* C6H7N3O3 in P21/c, +0.8% biaxial strain in the (001) plane: optB88-vdW (remark: doubtful) hole mass (harmonic mean over directions) 5.215 m_e